Calculated properties

GaInO₄Zn [P2/m], fluorine-on-oxygen substitution next to a magnesium-on-zinc substitution, Ga and Zn ordered in rows, charge +1, on the O site with 1 Zn at 1.98 Å and 3 In at 2.15 to 2.17 Å, atom: O with 2 Ga at 1.89 Å, 1 Mg at 1.95 Å and 1 Zn at 2.40 Å, 2.0 Å from the defect by r2SCAN ΔSCF (remark: such values missed their lab check) => core-level O 1s binding-energy shift (relative to the same site in the perfect crystal) 0.24 eV, core-level O 1s binding-energy shift (relative to the mean over O's sites in the perfect crystal) 0.51 eV, initial-state part of the O 1s shift (relative to the same site in the perfect crystal) 0.05 eV, final-state (screening) part of the O 1s shift (relative to the same site in the perfect crystal) 0.19 eV
ZrO₂/SiO₂ bilayer on (001) silicon, O atom (bonded to 1 Si at 1.57 Å and 1 Zr at 2.01 Å with an angle of 125°; 0.2 Å into the amorphous ZrO2 from the SiO2/ZrO2 interface nearest the channel's upper face) in a stack by r2SCAN ΔSCF on HSE06 geometries (remark: atoms' shifts narrowly missed their lab check; one small model of the interface; includes this model's interface dipole) => core-level O 1s binding-energy shift (relative to the mean line inside the amorphous SiO2 on the channel's upper face) -1.69 eV
SiO2 on Si(001) (model 4), O atom (bonded to 2 Si at 1.61 to 1.63 Å with an angle of 139°; 6.5 Å into the amorphous SiO2 from the interface) in a stack by r2SCAN ΔSCF on HSE06 geometries (remark: atoms' shifts narrowly missed their lab check; one small model of the interface) => core-level O 1s binding-energy shift (relative to the mean line inside the amorphous SiO2) 0.03 eV
bare CoSi2(111), ending in a Si-Co-Si trilayer, O atom (in C2H3O; bonded to C, and to Si of the surface) of reacted acetic acid (split into C2H3O (on Co and Si) and OH (on Si)), coverage 0.91 per nm² by r2SCAN ΔSCF on r2SCAN+rVV10 geometries (remark: not checked against measurements; other products may be lower) => core-level O 1s binding-energy shift (relative to O bonded to C in gaseous AcOH, after adding the adsorbate-free surface's work function) -1.18 eV, initial-state part of the O 1s shift (relative to O bonded to C in gaseous AcOH, after adding the adsorbate-free surface's work function) 2.50 eV, final-state (screening) part of the O 1s shift (relative to O bonded to C in gaseous AcOH, after adding the adsorbate-free surface's work function) -3.68 eV
amorphous SiO₂ with a monoclinic ZrO₂(001) overlayer, O atom (bonded to 4 Zr at 2.15 to 2.36 Å; 5.4 Å into the monoclinic ZrO2 from the interface) in a stack by r2SCAN ΔSCF on HSE06 geometries (remark: atoms' shifts narrowly missed their lab check; one small model of the interface) => core-level O 1s binding-energy shift (relative to the mean line inside the monoclinic ZrO2) 0.25 eV
OH/H-terminated Si(100)-(2×1) (one of each per dimer, all OH on the same side of the dimer row), O atom (in C4H8O; bonded to C, and to Si of the surface) of reacted butanal (inserted into a surface Si-Si bond), coverage = 0.85/nm2 by r2SCAN ΔSCF on r2SCAN+rVV10 geometries (remark: not checked against measurements; other products may be lower) => core-level O 1s binding-energy shift (relative to O bonded to C in gaseous butanal) -2.13 eV, initial-state part of the O 1s shift (relative to O bonded to C in gaseous butanal) 0.36 eV, final-state (screening) part of the O 1s shift (relative to O bonded to C in gaseous butanal) -2.49 eV
In-Ga-Zn oxide (amorphous, 2:1:3 metal atomic ratio), O atom (of a hydroxyl; neighbours Zn at 2.23 Å (which has 4 O), Zn at 2.28 Å (5 O), In at 2.35 Å (6 O), In at 2.44 Å (6 O); H at 0.974 Å; 0.97 Å from the defect) at interstitial H (charge -1; as a hydroxyl; nearest metals Zn at 2.5 Å, Zn at 2.6 Å, In at 2.7 Å, In at 2.9 Å and Zn at 2.9 Å) by HSE06 ΔSCF on r2SCAN geometries (remark: a learned potential made the glass; it may ionize in a larger cell; metals trap two of the electrons, and in HSE06 such forms are almost never as stable as charge +1; without the cell's charged background, about 0.2 eV higher per unit of positive charge) => core-level O 1s binding-energy shift (relative to its element's mean in the defect-free film) 1.27 eV
clean TiN(100) surface, O atom (bonded to C, and to Ti of the surface) of intact adsorbed tBuCOOH, coverage = 0.86/nm2 by r2SCAN ΔSCF on r2SCAN+rVV10 geometries (remark: not checked against measurements; at best metastable, as a reacted form is lower; the hole is probably overscreened in this small cell) => core-level O 1s binding-energy shift (relative to O bonded to C in gaseous tBuCOOH, after adding the adsorbate-free surface's work function) -3.80 eV, final-state (screening) part of the O 1s shift (relative to O bonded to C in gaseous tBuCOOH, after adding the adsorbate-free surface's work function) -2.84 eV
amorphous In₂O₃ (a-In₂O₃), O atom (neighbours In at 2.06 Å (which has 5 O), In at 2.17 Å (5 O), In at 2.23 Å (5 O), In at 2.45 Å (6 O)), non-defective cell, melt-quench realization 2 by r2SCAN ΔSCF (remark: not checked against measurements; a learned potential made the glass) => core-level O 1s binding-energy shift (relative to its element's mean in the defect-free film) 0.20 eV
non-crystalline Ga-Zn oxide of metal composition Ga:Zn = 2:1, O atom (neighbours Ga at 1.84 Å (which has 4 O), Ga at 1.84 Å (4 O), Zn at 2.05 Å (4 O); 2.13 Å from the defect) at an O vacancy (charge +2; the missing O was bonded to 1 Ga and 2 Zn; nearest metals Ga at 1.9 Å, Zn at 2.9 Å, Ga at 2.9 Å, Zn at 3.0 Å and Zn at 3.1 Å) by HSE06 ΔSCF on r2SCAN geometries (remark: not checked against measurements; a learned potential made the glass; without the cell's charged background, about 0.2 eV higher per unit of positive charge) => core-level O 1s binding-energy shift (relative to its element's mean in the defect-free film) 0.29 eV
wurtzite AlN [P63mc], O on N's site next to O on N's site, charge -2, atom: O with 3 Al at 1.72 to 1.84 Å, part of the defect by r2SCAN ΔSCF (remark: such values missed their lab check) => core-level O 1s binding-energy shift (relative to O on N's site at charge +1) -4.62 eV, initial-state part of the O 1s shift (relative to O on N's site at charge +1) -4.61 eV, final-state (screening) part of the O 1s shift (relative to O on N's site at charge +1) -0.01 eV
SiO2 on diamond(111), O atom (bonded to 2 Si at 1.62 Å with an angle of 169°; 5.1 Å into the amorphous SiO2 from the interface) in a stack by HSE06 ΔSCF (remark: atoms' shifts narrowly missed their lab check; one small model of the interface) => core-level O 1s binding-energy shift (relative to the mean line inside the amorphous SiO2) 0.13 eV
HfO₂/SiO₂ bilayer on (110) silicon, O atom (bonded to 1 Si at 1.63 Å and 2 Hf at 2.20 to 2.26 Å; 2.9 Å from the defect's centre; 0.4 Å into the amorphous SiO2 from the SiO2/HfO2 interface nearest the channel's lower face) at interstitial O (charge -2; 0.8 Å into the amorphous HfO2 from the SiO2/HfO2 interface nearest the channel's lower face) in a stack by PBEsol ΔSCF on HSE06 geometries (remark: atoms' shifts narrowly missed their lab check; one small model of the interface; includes a wider rearrangement of the stack) => core-level O 1s binding-energy shift (relative to the mean line inside the amorphous SiO2 on the channel's upper face without the defect) -1.15 eV, initial-state part of the O 1s shift (relative to the mean line inside the amorphous SiO2 on the channel's upper face without the defect) -0.60 eV, final-state (screening) part of the O 1s shift (relative to the mean line inside the amorphous SiO2 on the channel's upper face without the defect) -0.55 eV
In-Ga-Zn oxide (amorphous, 1:3:2 metal atomic ratio), O atom (of a hydroxyl; neighbours Ga at 1.89 Å (which has 4 O), Zn at 2.10 Å (4 O); H at 0.970 Å; 0.97 Å from the defect) at interstitial H (charge +1; as a hydroxyl; nearest metals Ga at 2.3 Å, Zn at 2.4 Å, Ga at 3.3 Å, Zn at 3.3 Å and Zn at 3.4 Å) by HSE06 ΔSCF on r2SCAN geometries (remark: a learned potential made the glass; without the cell's charged background, about 0.2 eV higher per unit of positive charge) => core-level O 1s binding-energy shift (relative to its element's mean in the defect-free film) 1.82 eV
SiO₂(101) (α-cristobalite, single SiOH: 4.9 nm⁻²), O atom (in Cl3H2HfO2Y; bonded to 2 H and Y) of the adsorbed product of the step Y-O-H* + HfCl4 → Y-O-HfCl3* + HCl (earlier: YCp3 binds at O-H and loses Cp as CpH, then H2O replaces the grafted group's Cp with OH, releasing CpH (twice)), coverage = 0.61/nm2 by r2SCAN ΔSCF on r2SCAN+rVV10 geometries (remark: not checked against measurements; one OH had gained or lost an atom beforehand, which the equation doesn't show; the product may have lower forms) => core-level O 1s binding-energy shift (relative to O bonded to 2 H in gaseous H2O) -0.04 eV, initial-state part of the O 1s shift (relative to O bonded to 2 H in gaseous H2O) 1.45 eV, final-state (screening) part of the O 1s shift (relative to O bonded to 2 H in gaseous H2O) -1.49 eV
In-Ga-Zn oxide (amorphous, 2:1:2 metal atomic ratio), O atom (neighbours Zn at 1.99 Å (which has 4 O), In at 2.05 Å (4 O), In at 2.12 Å (5 O), Zn at 2.12 Å (4 O); 3.0 Å from the defect) at an O vacancy (charge 0; the missing O was bonded to 1 In, 1 Ga and 1 Zn; nearest metals Ga at 1.6 Å, Zn at 1.6 Å, In at 2.0 Å, In at 3.5 Å and Ga at 3.6 Å) by r2SCAN ΔSCF (remark: not checked against measurements; a learned potential made the glass) => core-level O 1s binding-energy shift (relative to its element's mean in the defect-free film) -0.28 eV
a-HfO₂ on a-InGa₃Zn₂O₈, O atom (bonded to 1 Ga at 1.85 Å, 1 Zn at 2.04 Å and 1 In at 2.05 Å; 2.5 Å from the defect's centre; 2.7 Å into the amorphous InGa3Zn2O8 from the interface) at an O vacancy (charge +2; 4.1 Å into the amorphous InGa3Zn2O8 from the interface) in a stack by PBEsol ΔSCF on HSE06 geometries (remark: atoms' shifts narrowly missed their lab check; one small model of the interface; includes a wider rearrangement of the stack; atoms move off their sites) => core-level O 1s binding-energy shift (relative to the same atom without the defect) 0.94 eV, initial-state part of the O 1s shift (relative to the same atom without the defect) 1.16 eV, final-state (screening) part of the O 1s shift (relative to the same atom without the defect) -0.22 eV
non-crystalline Ga-Zn oxide of metal composition Ga:Zn = 5:1, O atom (of a hydroxyl; neighbours Ga at 1.89 Å (which has 5 O), Ga at 1.94 Å (3 O); H at 0.970 Å; 0.97 Å from the defect) at interstitial H (charge -1; as a hydroxyl; nearest metals Ga at 2.4 Å, Ga at 2.4 Å, Zn at 2.9 Å, Ga at 2.9 Å and Ga at 3.3 Å) by r2SCAN ΔSCF (remark: a learned potential made the glass; metals trap two of the electrons, and in HSE06 such forms are almost never as stable as charge +1; without the cell's charged background, about 0.2 eV higher per unit of positive charge) => core-level O 1s binding-energy shift (relative to its element's mean in the defect-free film) 1.66 eV
non-crystalline In-Zn oxide of metal composition In:Zn = 1:2, O atom (of a hydroxyl; neighbours Zn at 1.98 Å (which has 4 O), Zn at 2.12 Å (4 O), In at 2.57 Å (6 O); H at 0.973 Å; 0.97 Å from the defect) at interstitial H (charge -1; as a hydroxyl; nearest metals Zn at 2.5 Å, Zn at 2.5 Å, Zn at 2.7 Å, In at 2.9 Å and Zn at 3.1 Å) by LAK ΔSCF on r2SCAN geometries (remark: a learned potential made the glass; it may ionize in a larger cell; metals trap two of the electrons, and in HSE06 such forms are almost never as stable as charge +1; includes a lasting rearrangement of the glass; without the cell's charged background, about 0.2 eV higher per unit of positive charge) => core-level O 1s binding-energy shift (relative to its element's mean in the defect-free film) 1.87 eV
SiO₂/4H-SiC structure with polar interfaces, O atom (bonded to 1 C at 1.45 Å and 1 Si at 1.68 Å with an angle of 120°; 4.1 Å from the defect's centre; 0.5 Å into the amorphous SiO2 from the interface at the C face (000-1) of 4H-SiC) at an O vacancy (charge -1; spin moment 1 μB; 1.7 Å into the amorphous SiO2 from the interface at the C face (000-1) of 4H-SiC) in a stack by PBEsol ΔSCF on HSE06 geometries (remark: atoms' shifts narrowly missed their lab check; one small model of the interface; the mean of any spin-split line) => core-level O 1s binding-energy shift (relative to the mean line inside the amorphous SiO2 without the defect) -0.78 eV
monoclinic O₂Zr [P2₁/c], calcium-on-zirconium substitution, charge -2, atom: O with 2 Zr at 1.97 to 2.06 Å and 1 Ca at 2.22 Å, 2.2 Å from the defect by PBEsol ΔSCF on r2SCAN geometries (remark: such values missed their lab check) => core-level O 1s binding-energy shift (relative to the same site in the perfect crystal) -0.83 eV, core-level O 1s binding-energy shift (relative to the mean over O's sites in the perfect crystal) -1.06 eV
In-Ga-Zn oxide (amorphous, 10:1:1 metal atomic ratio), O atom (neighbours Ga at 1.93 Å (which has 5 O), In at 2.16 Å (4 O), In at 2.17 Å (3 O), In at 2.36 Å (6 O); 2.34 Å from the defect) at an O vacancy holding one H (charge -1; as H on metal; the missing O was bonded to 3 In; nearest metals In at 2.1 Å, In at 2.2 Å, In at 2.3 Å, In at 2.6 Å and In at 3.6 Å) by HSE06 ΔSCF on r2SCAN geometries (remark: not checked against measurements; a learned potential made the glass; it may ionize in a larger cell; metals trap two of the electrons, and in HSE06 such forms are almost never as stable as charge +1; without the cell's charged background, about 0.2 eV higher per unit of positive charge) => core-level O 1s binding-energy shift (relative to its element's mean in the defect-free film) 0.33 eV
clean monoclinic HfO₂(1̄11) slab, O atom (bonded to H and C, and to Hf of the surface; donating an H bond to O) of intact adsorbed EtOH, coverage = 0.76/nm2 by HSE06 ΔSCF on r2SCAN+rVV10 geometries (remark: not checked against measurements) => core-level O 1s binding-energy shift (relative to O bonded to H and C in gaseous EtOH) -1.02 eV
Al₂O₃/Al₀.₂₅Ga₀.₇₅N(0001) interface, O atom (bonded to 3 Al at 1.76 to 1.86 Å; 3.2 Å from the defect's centre; 5.2 Å into the amorphous Al2O3 from the interface at the Ga face (0001) of Al0.25Ga0.75N) at an O vacancy (charge +2; 3.9 Å into the amorphous Al2O3 from the interface at the N face (000-1) of Al0.25Ga0.75N) in a stack by HSE06 ΔSCF (remark: atoms' shifts narrowly missed their lab check; one small model of the interface; the glass has partly ordered; includes a wider rearrangement of the stack; atoms move off their sites) => core-level O 1s binding-energy shift (relative to the same atom without the defect) 2.54 eV